| formula | space group | case | functional | result |
|---|---|---|---|---|
| MgY₂Te₄ | C222 | no spin | r2SCAN+rVV10 | density 5.27 g/cm³; cohesive energy 4.41 eV/atom |
| Sr2Sc2O5 | P-3m1 | - | DFT-r2SCAN | density 4.76 g/cm³; energy above competing phases 156 meV/atom; cohesive energy 6.21 eV/atom |
| ZnCN₂ | Cmc2₁ | - | r2SCAN+rVV10 | density 3.41 g/cm³; cohesive energy 4.90 eV/atom |
| Cs3NaFe12O20 | Fm-3 | - | r2SCAN+U | density 3.96 g/cm³; energy above competing phases 102 meV/atom |